Simulation summary

compound	symmetry	case	method	remark	result
ordered CaPdAs0.75P0.25	Fmm2	-	r2SCAN	-	atomic volume 21.0 Å³ per atom
Hf8C4N3	C2/m	-	r2SCAN	-	density of states within about 0.4 eV of the Fermi energy 0.230 states/eV per atom
YNi4As2	P4_2/mnm	neutral arsenic vacancy, 28-atom supercell	PBEsol	-	density of states within about 0.4 eV of the Fermi energy 0.811 states/eV per atom
Pt3Si	C2/m	As substituting for Si, 1 in 8	HSE06	-	density of states within about 0.4 eV of the Fermi energy 0.215 states/eV per atom
Ca3NSb	P6_3/mmc	silicon dopant on an antimony site, 1 out of 6	HSE06	doubtful: it includes the strain energy of another functional's geometry	energy of substitution 3.14 eV
CaS2O6	R3	sheet, 1 layer	r2SCAN	-	calculated lowest direct band-gap energy E_dir 6.818 eV
Ge5Si2	Cm	neutral silicon vacancy (site 1 of 4), Ge-rich limit, 42-atom supercell	HSE06	doubtful: it includes the strain energy of another functional's geometry	energy of formation 3.65 eV
Hf3NiGe2	Pnma	(001) surface, 10.2 Å film	r2SCAN+rVV10	-	density of states within about 0.2 eV of the Fermi energy 0.612 states/eV per atom
Zr6PtPd	I4/mmm	(1 0 0) surface, d_slab = 9.3 Å	HSE06	doubtful: it includes the strain energy of another functional's geometry	specific surface energy 1.63 J/m2
TiNbMo4	Cmmm	(1 0 0) surface, d_slab = 8.9 Å	LDA	-	density of states within about 0.2 eV of the Fermi energy 0.900 states/eV per atom
Zr3Te	P4/mmm	(1 1 0) surface, d_slab = 7.8 Å	r2SCAN	-	density of states within about 0.2 eV of the Fermi energy 1.112 states/eV per atom
ordered In0.25Ga0.75As	Pm	neutral indium self-interstitial, relative to the pure elements, supercell of 32 atoms	PET-OMat-S (machine-learned potential)	doubtful: a label or description may not fit the structure that was computed	energy of formation 1.83 eV
TiNb10	C2/m	(0 0 1) surface, d_slab = 6.2 Å	r2SCAN+D3(BJ)-ATM	-	WF 3.78 eV
NbMoO4	I-4m2	-	rev-vdW-DF2	-	calculated bandgap energy 0.00 eV
Cs6Na3Ir3O2Cl16	P-1	far pair	PBEsol	-	net spin magnetic moment per cell 2 μ_B; maximum site-projected spin moment 0.423 μ_B; pair interaction energy E_int (negative values indicate attraction) -0.068 eV
gadolinium nickelate	R-3c	-	r2SCAN	-	elastic modulus C13 131.7 GPa; elastic modulus C33 297.4 GPa; elastic modulus C44 94.09 GPa; maximum site-projected spin moment 6.925 μ_B; Poisson's ratio (Voigt–Reuss–Hill average) 0.320
Ca5Bi3O	Fmmm	germanium dopant on a bismuth site (9-fold site), 1 out of 12	r2SCAN	-	energy of substitution 0.69 eV
RhAuCu2	P4/mmm	(110) surface, 3.9 Å film	PET-OMAD-S (machine-learned potential)	-	specific surface energy 1.82 J/m2
BaSn2Ge2	I4/mmm	calcium dopant on a barium site, 1 out of 5	HSE06	doubtful	energy of substitution 1.07 eV
YScCu2O2Se2	P4mm	-	r2SCAN	-	cell length a 3.777 Å; length of lattice vector c 8.738 Å
L12 VPd3	-	-	r2SCAN	-	spin polarization around the Fermi energy 58.35 %; maximum site-projected spin moment 1.613 μ_B
Ti3Se4	C2/m	(1 1 0) surface, d_slab = 10.0 Å	HISS	doubtful: it includes the strain energy of another functional's geometry	specific surface energy 0.58 J/m2
anatase TiO2	I41/amd	K substituting for Ti, 1 in 10	SevenNet-l3i5 (machine-learned potential)	-	energy of substitution 10.43 eV
VPt14Zn	P4/mmm	gold dopant on a platinum site (site 1 of 5), 1 out of 28	r2SCAN	-	cell length a 5.523 Å; length of lattice vector c 7.885 Å; average of the 12 shortest interatomic distances from the doping site 2.819 Å; volume change per atom 0.380 %